DFT results

Task: estimate the PBE result for wurtzite magnesium telluride.
Answer: lowest optical-branch frequency at the BZ center (negative for an imaginary mode) 39.32 cm^-1, mean electronic dielectric constant ε<sub>∞</sub> 5.481, static refractive index n(0) averaged over directions 2.341 and birefringence (n<sub>e</sub> − n<sub>o</sub>) 0.024

Task: estimate the MEAM (force field) result for Fe<sub>2</sub>Ni<sub>5</sub> [C2/m].
Answer: lowest optical-branch frequency at the BZ center (negative for an imaginary mode) 128.2 cm^-1

Task: estimate the PBE result for ordered HfGe<sub>0.5</sub>Si<sub>0.5</sub>O<sub>4</sub> [Cmmm].
Answer: lowest optical-branch frequency at the BZ center (negative for an imaginary mode) 68.41 cm^-1

Task: estimate the PET-MAD-S 1.6 (machine-learned potential) result for ordered Ge<sub>0.625</sub>Si<sub>0.375</sub> [P3m1] ((0001) plane strained biaxially by +1.5%, remaining dimensions unchanged).
Answer: lowest optical-branch frequency at the BZ center (negative for an imaginary mode) 58.49 cm^-1

Task: estimate the PBEsol result for hexagonal diamond Si [P63/mmc] (+1% uniaxial strain along [1-100]).
Answer: lowest optical-branch frequency at the BZ center (negative for an imaginary mode) 93.89 cm^-1

Q: What does LDA give for HfSe2 [P42/nmc]?
A: The lowest optical-branch frequency at the BZ center (negative for an imaginary mode) is -43.97 cm^-1.

Task: estimate the PBEsol result for ordered Hf<sub>0.5</sub>Zr<sub>0.5</sub>O<sub>2</sub> [P-4m2] (uniaxial strain ∥ [110]: -1.6%).
Answer: lowest optical-branch frequency at the BZ center (negative for an imaginary mode) 103.6 cm^-1, mean electronic dielectric constant ε<sub>∞</sub> 5.362 and static refractive index n(0) averaged over directions 2.316

Task: estimate the MACE-MPA-0 (machine-learned potential) result for TiGaSb [Fdd2].
Answer: lowest optical-branch frequency at the BZ center (negative for an imaginary mode) 66.71 cm^-1

Q: What does r2SCAN give for HgZn3S4 [Pm] (+3% biaxial strain in the (010) plane)?
A: The lowest optical-branch frequency at the BZ center (negative for an imaginary mode) is 33.21 cm^-1.

Task: estimate the SevenNet-l3i5+D3(BJ) (machine-learned potential) result for Mg<sub>2</sub>LaTaO<sub>6</sub> [C2/m].
Answer: lowest optical-branch frequency at the BZ center (negative for an imaginary mode) -111.8 cm^-1

Q: What does PET-OMat-S (machine-learned potential) give for Sr<sub>4</sub>SbNbS<sub>8</sub> [C2/m]?
A: The lowest optical-branch frequency at the BZ center (negative for an imaginary mode) is -154.8 cm^-1.

Q: What does rVV10 give for As2S3 [C2/m]?
A: The lowest optical-branch frequency at the BZ center (negative for an imaginary mode) is 57.39 cm^-1.

Task: estimate the PET-MAD-S 1.6+D3(BJ) (machine-learned potential) result for HfSSe [C2/m].
Answer: lowest optical-branch frequency at the BZ center (negative for an imaginary mode) 56.41 cm^-1

Task: estimate the PET-OMat-S (machine-learned potential) result for ordered W<sub>0.5</sub>Mo<sub>0.5</sub>O<sub>3</sub> [P4mm].
Answer: lowest optical-branch frequency at the BZ center (negative for an imaginary mode) -128.9 cm^-1

Task: estimate the PBEsol result for ordered Cd<sub>0.25</sub>Zn<sub>0.75</sub>Te [P3m1] ((0001) plane strained biaxially by +2.4%, remaining dimensions unchanged).
Answer: lowest optical-branch frequency at the BZ center (negative for an imaginary mode) 24.93 cm^-1

Q: What does MACE-MPA-0+D3(BJ) (machine-learned potential) give for Sc3In2N5 [R-3m] (-1.5% biaxial strain in the (0001) plane)?
A: The lowest optical-branch frequency at the BZ center (negative for an imaginary mode) is 82.56 cm^-1.